Calculated properties

gas-phase dissociative electron attachment e⁻ + GaH2(OEt) → GaH2⁻ + OEt by ωB97M-V//ωB97X-D3(BJ) (remark: not checked against measurements; a structure keeps a stray imaginary mode) → 0 K thermochemical threshold energy 2.75 eV